We ran PBE0-D3(BJ)//ωB97X-D3(BJ) on the reactant complex of the gas-phase oxidative addition Mo(CH2CHCH2)Cp(CO) + HI → MoH(CH2CHCH2)CpI(CO) (calculated as a singlet) (remark: not checked against measurements) and found that its H(298 K) − ΣH(free reactants, 298 K) is -80.8 kJ mol⁻¹.